DFT results

With LAK, we obtain for AgAuInBSe4 (I-4) (remark: doubtful: it includes the strain energy of another functional's geometry) a ΔH_mix relative to Ag2InBSe4 (I-4) and Au2InBSe4 (I-4) of -2.156 meV per atom.
Calculations on substitutional cadmium on the aluminum site (Cd(Al)) (site 1 of 2) in ordered In0.75Al0.25As (Pm) (1 in 4) with TM (remark: doubtful) yield a net spin magnetization integrated over the cell of 0.250 μB and a largest local magnetic moment (spin contribution) of 0.040 μB.